First-principles data

We ran DFT (r2SCAN) on CdSnBi2 (space group I-42d) and found that its lattice parameter along the a axis is 6.764 angstrom, its lattice parameter c is 13.38 angstrom, its calculated density is 7.044 g cm⁻³, its ⟨d_NN⟩ is 2.912 angstrom and its shortest interatomic distance d_min is 2.905 angstrom. When a Mn substitutional on Ta (Mn(Ta)) in Ta3Co (space group Pm-3n) (1 of 24 replaced) is calculated with DFT (r2SCAN) (remark: doubtful), the lattice parameter along the a axis is 5.040 angstrom, the average distance from the dopant site to its 14 nearest neighbors is 2.908 angstrom and the relative change in mean atomic volume is -0.558 %. We ran DFT (r2SCAN) on NbPd2 (space group Immm) and found that its lattice parameter along the a axis is 2.828 angstrom, its unit cell dimension b is 3.926 angstrom and its lattice parameter c is 8.417 angstrom. We ran DFT (r2SCAN) on Ge substituting for O (site 1 of 3) in gamma-Ti3O5 (space group C2/c) (1 in 20) and found that its lattice parameter along the a axis is 10.01 angstrom, its unit cell dimension b is 5.194 angstrom, its lattice parameter c is 7.385 angstrom, its average distance from the dopant site to its 4 nearest neighbors is 2.423 angstrom and its relative change in mean atomic volume is 4.549 %.